HSE12s run on Y₇RuI₁₂ (space group R-3, rhombohedral), Sc_{Y} center (6-fold site), 1 in every 14 substituted finished: M_tot per cell = 2.001 μB, largest local spin magnetic moment μ_spin = 0.773 μB
mBEEF run on Ga3AlP2As2 (space group Cmm2), neutral Ga-on-As antisite, 32-atom cell (remark: doubtful: the moment doesn't fit the electron count, so bands are partly filled on this k-mesh) finished: M_tot per cell = 1.245 μB, largest local spin magnetic moment μ_spin = 0.215 μB
PBEsol run on MgCdZn2Te4 (space group R3m), Bi substituting for Te (next to 1 Cd and 3 Zn), 1 in 16 (remark: doubtful: the moment doesn't fit the electron count, so bands are partly filled on this k-mesh) finished: M_tot per cell = 0.556 μB, largest local spin magnetic moment μ_spin = 0.108 μB
r²SCAN run on Ga₆Al₂NP₇ (space group Cm, monoclinic), neutral Alᵢ center, 48-atom supercell (remark: doubtful) finished: M_tot per cell = 0.479 μB, largest local spin magnetic moment μ_spin = 0.031 μB